DFT results

| Formula | Case | Theory | Remark | Mean phonon-defect scattering rate from the force-constant change alone (2 THz) [ns⁻¹] | Mean phonon-defect scattering rate from the force-constant change alone (3 THz) [ns⁻¹] | Mean phonon-defect scattering rate from the force-constant change alone (4 THz) [ns⁻¹] | Mean phonon-defect scattering rate from the force-constant change alone (6 THz) [ns⁻¹] | Mean phonon-defect scattering rate from the force-constant change alone (8 THz) [ns⁻¹] | Mean phonon-defect scattering rate from the force-constant change alone (12 THz) [ns⁻¹] |
|---|---|---|---|---|---|---|---|---|---|
| 4H-silicon carbide | H at an interstitial site (H(i)), 4H, q = -1, without phonon-carrier scattering, n_def = 1×10²⁰ cm⁻³ | r2SCAN + T-matrix and Boltzmann transport | this method missed its lab check on dopants that give free carriers; the defect's scattering is probably a little low | 0.12 | 0.64 | 2.5 | 44 | 130 | 48 |